Simulation summary

C₂GeNb (P3m1, #156); MACE-MPA-0 (machine-learned potential); shear modulus (VRH average) 47.24 GPa; Hill-averaged Young's modulus 130.1 GPa; C11 269.2 GPa; C12 123.2 GPa; C13 124.3 GPa; C33 314.8 GPa
AlCu₂GaO₄ (P-3m1, #164); GW (G0W0 from PBE); calculated lowest direct bandgap 3.252 eV